Relaxed structures from a DFT study of the reaction GeH3CH3(g) → GeH2CH3* + H* (dissociative adsorption) at the two atoms of one dimer (bare Ge and bare Ge) on otherwise H-covered Ge(001)-2×1

They can include metastable forms and reference structures, such as a clean host or a free molecule. Learned potentials proposed many of the starting structures, and made any amorphous part.

A slab (CGe113H52), relaxed in r2SCAN+rVV10 with the first 64 atoms held:
166
Lattice="16.001 0 0 0 16.001 0 0 0 27.5" pbc="T T F"
H 2 0.829 6
H 6 0.829 6
H 10.001 0.829 6
H 14.001 0.829 6
H 2 3.171 6
H 6 3.171 6
H 10.001 3.171 6
H 14.001 3.171 6
H 2 4.829 6
H 6 4.829 6
H 10.001 4.829 6
H 14.001 4.829 6
H 2 7.171 6
H 6 7.171 6
H 10.001 7.171 6
H 14.001 7.171 6
H 2 8.83 6
H 6 8.83 6
H 10.001 8.83 6
H 14.001 8.83 6
H 2 11.172 6
H 6 11.172 6
H 10.001 11.172 6
H 14.001 11.172 6
H 2 12.83 6
H 6 12.83 6
H 10.001 12.83 6
H 14.001 12.83 6
H 2 15.172 6
H 6 15.172 6
H 10.001 15.172 6
H 14.001 15.172 6
Ge 2 2 7
Ge 6 2 7
Ge 10.001 2 7
Ge 14.001 2 7
Ge 2 6 7
Ge 6 6 7
Ge 10.001 6 7
Ge 14.001 6 7
Ge 2 10.001 7
Ge 6 10.001 7
Ge 10.001 10.001 7
Ge 14.001 10.001 7
Ge 2 14.001 7
Ge 6 14.001 7
Ge 10.001 14.001 7
Ge 14.001 14.001 7
Ge 0 2 8.414
Ge 4 2 8.414
Ge 8.001 2 8.414
Ge 12.001 2 8.414
Ge 0 6 8.414
Ge 4 6 8.414
Ge 8.001 6 8.414
Ge 12.001 6 8.414
Ge 0 10.001 8.414
Ge 4 10.001 8.414
Ge 8.001 10.001 8.414
Ge 12.001 10.001 8.414
Ge 0 14.001 8.414
Ge 4 14.001 8.414
Ge 8.001 14.001 8.414
Ge 12.001 14.001 8.414
Ge 4.033 0 9.824
Ge 7.971 0 9.823
Ge 12.034 0 9.821
Ge 15.97 0 9.821
Ge 4.03 4 9.822
Ge 7.971 4.001 9.824
Ge 12.034 3.999 9.82
Ge 15.964 4.001 9.823
Ge 4.028 8.001 9.821
Ge 7.973 8.001 9.82
Ge 12.038 8.001 9.822
Ge 15.965 8.001 9.822
Ge 4.029 12.001 9.822
Ge 7.97 11.999 9.825
Ge 12.03 12 9.824
Ge 15.963 12 9.823
Ge 2.001 0.001 11.149
Ge 10.003 0.001 11.149
Ge 1.998 4 11.147
Ge 10.004 3.996 11.15
Ge 1.997 8 11.147
Ge 10.004 8 11.145
Ge 1.997 12.002 11.147
Ge 9.999 11.998 11.157
Ge 6.003 0.001 11.323
Ge 14.004 0.001 11.317
Ge 5.999 3.997 11.319
Ge 13.997 4.006 11.324
Ge 6.001 8.001 11.312
Ge 14.004 8 11.326
Ge 5.998 12.005 11.32
Ge 13.996 11.995 11.324
Ge 2 2.001 12.512
Ge 10.006 1.999 12.514
Ge 1.995 5.999 12.51
Ge 10.045 6.004 12.51
Ge 1.991 10.001 12.509
Ge 10.036 9.99 12.524
Ge 1.999 14.001 12.512
Ge 10.007 14.003 12.512
Ge 6.004 2.002 12.787
Ge 13.998 2.001 12.777
Ge 5.991 6.005 12.774
Ge 13.972 6.002 12.792
Ge 5.989 9.997 12.776
Ge 13.97 9.999 12.791
Ge 6.003 14.001 12.787
Ge 13.999 14.002 12.775
Ge 8.122 5.97 14.041
Ge 0.115 2.001 14.069
Ge 3.882 2 14.072
Ge 8.125 2.003 14.076
Ge 11.888 2.01 14.074
Ge 0.102 5.996 14.056
Ge 3.876 5.999 14.074
Ge 11.881 6.115 14.129
Ge 11.882 9.885 14.133
Ge 0.099 10.005 14.057
Ge 3.871 10.001 14.074
Ge 8.11 10.03 14.067
Ge 0.114 14.003 14.068
Ge 3.882 14.003 14.071
Ge 8.126 14.005 14.072
Ge 11.89 13.995 14.072
Ge 9.048 7.994 15.075
Ge 0.749 0.001 15.33
Ge 3.244 0.001 15.333
Ge 8.764 0.002 15.335
Ge 11.26 0.001 15.33
Ge 0.745 4.004 15.328
Ge 3.241 3.999 15.334
Ge 8.793 4.001 15.328
Ge 11.289 4.039 15.309
Ge 0.718 8.001 15.314
Ge 3.207 7.998 15.321
Ge 0.741 11.998 15.326
Ge 3.236 12.005 15.331
Ge 8.8 12.013 15.328
Ge 11.295 11.965 15.306
Ge 11.504 7.999 15.77
H 6.113 6.851 16.628
H 5.934 9.983 16.594
H 0.215 -0.001 16.773
H 3.78 0 16.776
H 8.226 -0.001 16.777
H 11.789 0 16.775
H 0.213 4.003 16.771
H 3.778 4.005 16.777
H 8.228 4.036 16.761
H 11.782 3.997 16.767
H 0.199 8 16.762
H 3.701 7.993 16.781
H 8.321 7.956 16.831
H 0.21 11.998 16.771
H 3.773 12.001 16.776
H 8.249 12.004 16.767
H 11.786 12.01 16.766
Ge 6.881 7.827 17.506
C 6.135 9.607 17.597
H 6.831 10.277 18.099
H 5.198 9.575 18.154
H 7.202 7.225 18.868

A slab (CGe113H52), relaxed in r2SCAN+rVV10 with the first 64 atoms held:
166
Lattice="16.001 0 0 0 16.001 0 0 0 27.5" pbc="T T F"
H 2 0.829 6
H 6 0.829 6
H 10.001 0.829 6
H 14.001 0.829 6
H 2 3.171 6
H 6 3.171 6
H 10.001 3.171 6
H 14.001 3.171 6
H 2 4.829 6
H 6 4.829 6
H 10.001 4.829 6
H 14.001 4.829 6
H 2 7.171 6
H 6 7.171 6
H 10.001 7.171 6
H 14.001 7.171 6
H 2 8.83 6
H 6 8.83 6
H 10.001 8.83 6
H 14.001 8.83 6
H 2 11.172 6
H 6 11.172 6
H 10.001 11.172 6
H 14.001 11.172 6
H 2 12.83 6
H 6 12.83 6
H 10.001 12.83 6
H 14.001 12.83 6
H 2 15.172 6
H 6 15.172 6
H 10.001 15.172 6
H 14.001 15.172 6
Ge 2 2 7
Ge 6 2 7
Ge 10.001 2 7
Ge 14.001 2 7
Ge 2 6 7
Ge 6 6 7
Ge 10.001 6 7
Ge 14.001 6 7
Ge 2 10.001 7
Ge 6 10.001 7
Ge 10.001 10.001 7
Ge 14.001 10.001 7
Ge 2 14.001 7
Ge 6 14.001 7
Ge 10.001 14.001 7
Ge 14.001 14.001 7
Ge 0 2 8.414
Ge 4 2 8.414
Ge 8.001 2 8.414
Ge 12.001 2 8.414
Ge 0 6 8.414
Ge 4 6 8.414
Ge 8.001 6 8.414
Ge 12.001 6 8.414
Ge 0 10.001 8.414
Ge 4 10.001 8.414
Ge 8.001 10.001 8.414
Ge 12.001 10.001 8.414
Ge 0 14.001 8.414
Ge 4 14.001 8.414
Ge 8.001 14.001 8.414
Ge 12.001 14.001 8.414
Ge 4.033 0 9.824
Ge 7.971 0 9.823
Ge 12.034 0 9.821
Ge 15.97 0 9.821
Ge 4.029 4 9.822
Ge 7.97 4.002 9.825
Ge 12.03 4.001 9.824
Ge 15.963 4.001 9.824
Ge 4.028 8 9.821
Ge 7.973 8 9.821
Ge 12.039 7.999 9.822
Ge 15.965 8.001 9.822
Ge 4.03 12.001 9.821
Ge 7.971 12 9.825
Ge 12.034 12.002 9.821
Ge 15.965 12 9.823
Ge 2.001 -0.001 11.148
Ge 10.003 -0.001 11.149
Ge 1.997 4 11.147
Ge 1.997 8.001 11.147
Ge 10.004 8 11.145
Ge 1.998 12.002 11.147
Ge 10.005 12.004 11.15
Ge 9.999 4.002 11.157
Ge 6.003 -0.001 11.322
Ge 14.003 -0.001 11.317
Ge 5.998 3.996 11.32
Ge 13.995 4.007 11.324
Ge 6.001 8 11.312
Ge 14.004 8.001 11.326
Ge 5.999 12.004 11.319
Ge 13.997 11.995 11.324
Ge 1.999 2 12.511
Ge 10.007 1.998 12.512
Ge 1.992 6 12.511
Ge 10.036 6.011 12.525
Ge 1.995 10.002 12.51
Ge 10.046 9.997 12.51
Ge 2 14 12.512
Ge 10.007 14.002 12.514
Ge 6.003 2 12.787
Ge 13.999 1.999 12.775
Ge 5.988 6.004 12.777
Ge 13.97 6.003 12.791
Ge 5.991 9.996 12.773
Ge 13.972 9.999 12.791
Ge 6.004 14 12.787
Ge 13.998 14 12.777
Ge 8.122 10.032 14.04
Ge 0.114 1.999 14.067
Ge 3.881 1.998 14.071
Ge 8.125 1.997 14.071
Ge 11.889 2.006 14.072
Ge 0.099 5.997 14.058
Ge 3.872 6 14.076
Ge 8.109 5.972 14.068
Ge 11.881 6.116 14.133
Ge 11.882 9.887 14.129
Ge 0.102 10.005 14.056
Ge 3.876 10.002 14.074
Ge 0.115 14 14.068
Ge 3.882 14.001 14.072
Ge 8.124 13.999 14.075
Ge 11.888 13.991 14.074
Ge 9.047 8.008 15.075
Ge 0.749 -0.001 15.33
Ge 3.244 -0.001 15.333
Ge 11.26 -0.001 15.33
Ge 0.74 4.003 15.326
Ge 3.236 3.996 15.332
Ge 8.799 3.988 15.328
Ge 11.295 4.036 15.307
Ge 0.719 8.001 15.314
Ge 3.208 8.004 15.322
Ge 0.745 11.997 15.327
Ge 3.241 12.002 15.333
Ge 8.793 12.001 15.328
Ge 11.289 11.962 15.309
Ge 8.764 15.999 15.335
Ge 11.505 8.003 15.771
H 5.956 6.018 16.625
H 6.12 9.158 16.633
H 0.215 0 16.773
H 3.78 0.001 16.776
H 8.226 0.001 16.777
H 11.789 0.001 16.775
H 0.211 4.001 16.771
H 3.77 3.997 16.777
H 8.247 3.995 16.767
H 11.785 3.991 16.767
H 0.199 8.002 16.762
H 3.703 8.014 16.782
H 8.328 8.046 16.829
H 0.212 11.996 16.771
H 3.778 11.997 16.777
H 8.228 11.965 16.761
H 11.783 12.005 16.768
Ge 6.893 8.188 17.513
C 6.144 6.41 17.624
H 6.832 5.748 18.146
H 5.2 6.452 18.167
H 7.23 8.801 18.867

A slab (CGe113H52), relaxed in r2SCAN+rVV10 with the first 64 atoms held:
166
Lattice="16.001 0 0 0 16.001 0 0 0 27.5" pbc="T T F"
H 2 0.829 6
H 6 0.829 6
H 10.001 0.829 6
H 14.001 0.829 6
H 2 3.171 6
H 6 3.171 6
H 10.001 3.171 6
H 14.001 3.171 6
H 2 4.829 6
H 6 4.829 6
H 10.001 4.829 6
H 14.001 4.829 6
H 2 7.171 6
H 6 7.171 6
H 10.001 7.171 6
H 14.001 7.171 6
H 2 8.83 6
H 6 8.83 6
H 10.001 8.83 6
H 14.001 8.83 6
H 2 11.172 6
H 6 11.172 6
H 10.001 11.172 6
H 14.001 11.172 6
H 2 12.83 6
H 6 12.83 6
H 10.001 12.83 6
H 14.001 12.83 6
H 2 15.172 6
H 6 15.172 6
H 10.001 15.172 6
H 14.001 15.172 6
Ge 2 2 7
Ge 6 2 7
Ge 10.001 2 7
Ge 14.001 2 7
Ge 2 6 7
Ge 6 6 7
Ge 10.001 6 7
Ge 14.001 6 7
Ge 2 10.001 7
Ge 6 10.001 7
Ge 10.001 10.001 7
Ge 14.001 10.001 7
Ge 2 14.001 7
Ge 6 14.001 7
Ge 10.001 14.001 7
Ge 14.001 14.001 7
Ge 0 2 8.414
Ge 4 2 8.414
Ge 8.001 2 8.414
Ge 12.001 2 8.414
Ge 0 6 8.414
Ge 4 6 8.414
Ge 8.001 6 8.414
Ge 12.001 6 8.414
Ge 0 10.001 8.414
Ge 4 10.001 8.414
Ge 8.001 10.001 8.414
Ge 12.001 10.001 8.414
Ge 0 14.001 8.414
Ge 4 14.001 8.414
Ge 8.001 14.001 8.414
Ge 12.001 14.001 8.414
Ge 4.033 0 9.823
Ge 7.972 0 9.823
Ge 12.035 0 9.821
Ge 15.97 0 9.821
Ge 4.028 4 9.821
Ge 7.971 4.001 9.823
Ge 12.034 4.001 9.823
Ge 15.964 4.001 9.824
Ge 4.028 8 9.821
Ge 7.974 8.001 9.82
Ge 12.039 8.001 9.823
Ge 15.965 8.001 9.822
Ge 4.027 12.001 9.821
Ge 7.971 12 9.823
Ge 12.033 12 9.824
Ge 15.964 12 9.824
Ge 2 0 11.148
Ge 10.005 0.001 11.149
Ge 1.997 4 11.148
Ge 1.997 8 11.147
Ge 10.004 8 11.146
Ge 1.997 12.001 11.148
Ge 10.002 3.999 11.151
Ge 10.001 12.001 11.153
Ge 6.003 0.001 11.32
Ge 14.003 0 11.32
Ge 5.998 3.995 11.315
Ge 13.998 4.009 11.328
Ge 6.002 8 11.31
Ge 14.005 8.001 11.329
Ge 5.998 12.006 11.315
Ge 13.998 11.992 11.329
Ge 2 2 12.511
Ge 10.007 1.999 12.514
Ge 1.995 6.001 12.511
Ge 10.039 6.005 12.516
Ge 1.995 10 12.511
Ge 10.039 9.994 12.52
Ge 2 14.001 12.511
Ge 10.009 14.002 12.513
Ge 6.002 2.001 12.785
Ge 14 2.001 12.779
Ge 5.988 6.001 12.768
Ge 13.977 6.005 12.799
Ge 5.986 10 12.768
Ge 13.977 9.996 12.799
Ge 6.002 14.001 12.783
Ge 14 14 12.779
Ge 8.109 5.962 14.049
Ge 0.117 2.001 14.07
Ge 3.882 2 14.07
Ge 8.124 2 14.071
Ge 11.888 2.009 14.075
Ge 0.11 6.002 14.066
Ge 3.878 5.999 14.07
Ge 11.88 6.11 14.129
Ge 11.881 9.887 14.132
Ge 0.11 9.999 14.066
Ge 3.878 10.001 14.07
Ge 8.106 10.039 14.052
Ge 0.117 14.001 14.07
Ge 3.882 14.002 14.07
Ge 8.124 14.006 14.067
Ge 11.888 13.993 14.076
Ge 9.026 8 15.06
Ge 0.752 0 15.33
Ge 3.247 0 15.331
Ge 8.761 0.001 15.333
Ge 11.258 0.001 15.331
Ge 0.749 4.004 15.329
Ge 3.245 3.999 15.331
Ge 8.792 3.993 15.331
Ge 11.288 4.037 15.312
Ge 0.749 8.001 15.329
Ge 3.245 8 15.329
Ge 0.75 11.997 15.329
Ge 3.245 12.002 15.33
Ge 8.789 12.013 15.325
Ge 11.286 11.963 15.312
Ge 11.483 7.997 15.751
H 8.016 8.02 16.676
H 0.219 0 16.774
H 3.784 0.001 16.774
H 11.785 0.002 16.777
H 0.219 4 16.773
H 3.783 4.003 16.773
H 8.226 4.016 16.764
H 11.781 3.997 16.771
H 0.221 8 16.775
H 3.788 8.002 16.771
H 0.219 12 16.773
H 3.784 11.999 16.772
H 8.219 11.998 16.757
H 11.774 12.004 16.774
H 8.222 15.999 16.775
Ge 8.382 7.847 18.219
H 10.173 9.618 18.215
H 9.237 6.593 18.289
H 8.603 10.315 18.679
C 9.267 9.462 18.8
H 7.012 7.633 18.856
H 9.537 9.363 19.851
